DFT results

TlF3 (Pnma), at 300 K | r2SCAN | phonon thermal conductivity: 2.4 W/(m·K) | monoisotopic lattice thermal conductivity: 2.4 W/(m·K) | phonon thermal conductivity for a grain size of 100 nm: 2.0 W/(m·K) | lattice heat diffusivity: 0.81 mm²/s | isochoric heat capacity Cv: 2.92 MJ/(m³ K) | specific-heat-weighted anharmonic phonon linewidth in percent of frequency: 5.3
Y2Se3 (Fddd), T = 300 K | r²SCAN+rVV10 | phonon thermal conductivity: 3.5 W/(m·K) | monoisotopic lattice thermal conductivity: 3.6 W/(m·K) | phonon thermal conductivity for a grain size of 100 nm: 2.1 W/(m·K) | lattice heat diffusivity: 2.6 mm²/s | isochoric heat capacity Cv: 1.39 MJ/(m³ K) | specific-heat-weighted anharmonic phonon linewidth in percent of frequency: 0.93
MgTeO4 (Cmmm), T = 600 K | r2SCAN | phonon thermal conductivity: 13 W/(m·K) | monoisotopic lattice thermal conductivity: 14 W/(m·K) | phonon thermal conductivity for a grain size of 100 nm: 9.2 W/(m·K) | lattice heat diffusivity: 3.9 mm²/s | isochoric heat capacity Cv: 3.38 MJ/(m³ K) | specific-heat-weighted anharmonic phonon linewidth in percent of frequency: 2.4
CrVF6 (R-3), at 300 K | r²SCAN+U | phonon thermal conductivity: 13 W/(m·K) | monoisotopic lattice thermal conductivity: 13 W/(m·K) | phonon thermal conductivity for a grain size of 100 nm: 9.4 W/(m·K) | lattice heat diffusivity: 4.7 mm²/s | isochoric heat capacity Cv: 2.78 MJ/(m³ K) | specific-heat-weighted anharmonic phonon linewidth in percent of frequency: 1.7